Computed values

CuAu-type InGaP2, +1.2% (001) biaxial strain; PBE0@PBE; computed electronic band gap 2.36 eV [measured: unstrained InGaP2 (phase not stated): band gap 1.8 eV]
PdNi6Si4 [P3m1], constrained to the PdNi6Ge4 lattice; PBEsol; density of states within about 0.4 eV of the Fermi energy 0.556 states/eV per atom
antimony sulfide (Sb2S3), 2D sheet, +1.6% uniaxial strain along the shortest lattice vector; HSE06@PBE; ionization potential (IP) 5.90 eV
CdHgSe2 [Imma]; r2SCAN; ΔEf -0.39 eV per atom